* HfVSe2Te2, two-dimensional structure, uniaxial Δa/a0 = +1%, with a the shortest lattice vector: DFT-PBE magnetization M 0.23 μB/atom
* ordered Cd0.5Zn0.5Te [No. 25]: DFT-PBEsol harmonic mean of the directional hole effective masses 0.151 m₀
* KTlCl2 [No. 164], cell parameters taken from KTlBr2: DFT-PBEsol C33 25.86 GPa, C44 5.49 GPa, Poisson's ratio (Hill) 0.244, longitudinal wave speed cL in a polycrystal 2.247 km s⁻¹, aggregate shear-wave velocity VS 1.308 km s⁻¹, Debye temperature (elastic) 131.6 K
* Au6CSi2 [No. 189], external pressure of 16 GPa: DFT-PBEsol volume 14.3 Å³/atom
* titanium orthosilicate (TiSiO4) [No. 65], -0.75% uniaxial strain parallel to [100]: RPBE E_strain 0.681 meV/atom, longitudinal stress in uniaxial tension (+) or compression (−) -2.873 GPa
* Cs2Pb2ClBr5 [Fmm2], -2.4% biaxial strain in the (010) plane: DFT-PBEsol volume 36.8 Å³/atom
* WNbCo4 [F-43m]: LAK magnetization M 1.34 μB/atom
* HfSiC2 [No. 186]: DFT-PBEsol (remark: without LO-TO splitting) highest optical phonon frequency at Γ 839 cm^-1